Simulation summary

zinc(II) sulfide [I-4m2], neutral V_Zn, under -1.2% of biaxial strain in the (001) plane, 32-atom cell, S-rich by PBEsol+D3 (remark: doubtful: it includes the strain energy of another functional's geometry) -> energy of formation 2.7 eV
Ti2CN [R-3m], neutral N_C, 28-atom cell, from the pure elements by PET-OMat-S (machine-learned potential) -> energy of formation -1.7 eV